DFT results

[r²SCANh] In2Si2O7 (P21/c): calculated minimum direct band gap = 4.60 eV, ρ = 5.10 g/cc, decomposition energy (negative if stable) = -25 meV per atom; vs experiment: In2Si2O7 (C2/m): density = 5112 kg/m³, or 5.112 g/cm³
[r²SCAN+rVV10] GaAlTe5 (I-4): net magnetic moment μ = 0.0 μB per atom
[G0W0@r²SCAN (with r²SCAN's spin-orbit coupling added)] Sn4Si2TeSe2S5 (P1, #1): smallest direct bandgap in single-shot GW (G₀W₀) with spin–orbit effects = 2.27 eV, calculated direct QP gap minus fundamental QP gap (G_0W_0, SOC included) = 0.00 eV
[RPBE against the same mixture] Dy2Ni3B6 (Cmmm), compare: mixture: ΔE_RPBE vs. competing-phase mixture = 7 meV per atom
[DFT (r2SCAN)] Fe2NiH (Immm, #71): net magnetic moment μ = 1.6 μB per atom
[DFT (r2SCAN)] ScSnS3 (R-3, #148): average volume per atom = 25 Å³ per atom
[derived from Boltzmann transport at a constant relaxation time (r²SCAN's bands fitted to HSE06's, with spin-orbit coupling), and from Boltzmann transport with scattering in proportion to the density of states (r²SCAN's bands fitted to HSE06's, with spin-orbit coupling)] thallium monotelluride (R3m, #160): intrinsic (undoped) Seebeck coefficient S at 300 K (consensus of both models) = 0.0 μV K⁻¹
[DFT (r2SCAN)] Ge2ON2 (Imm2, #44): me* = 0.34 m0
[hybrid DFT (HSE06)] TlBiO2 (R3m): calculated band gap Eg = 0.5 eV
[HSE06, of the electrons alone, at long wavelengths] In5Ta5O4(CN2)F20 (P4mm, #99): refractive index n = 1.637, birefringence δ = 0.278
[DFT-PBEsol] Ba4InSnSb2O12 (R-3m, #166), (11-26) face: γ_surf = 0.9 J/m²
[r²SCAN, from the Fermi surface] Nb3AlC2 (P6_3/mmc, #194): average plasma frequency = 2.40 eV
[HSE06, of the electrons alone, at long wavelengths] Na3Li3Lu4O9 (P2_1/m, #11): refractive index n = 1.786, birefringence δ = 0.164
[DFT (r2SCAN)] Au3SbS3 (R3c), (13-41) surface (remark: may be polar): γ_surf = 0.4 J/m²
[DFT-PBEsol] Hf3RhO (Cmcm), (001) surface: work function φ = 3.3 eV
[DFT-PBEsol] InSn4 (P6/mmm, #191), (21-30) face: work function φ = 4.1 eV